Computed values

compound & symmetry & theory & remark & mixing energy relative to Ti$_3$Ag$_4$ and V$_3$Ag$_4$ in the I4/mmm structure [meV atom⁻¹] \\
\hline
orthorhombic TiV$_5$Ag$_8$ & Amm2, #38 & DFT (PBEsol) & doubtful: the cell and its end members may not have kept one structure & 113.8 \\
Ti5VAg8 & Cmmm & r2SCAN meta-GGA & not the ground state; doubtful: the cell and its end members may not have kept one structure & 13.24 \\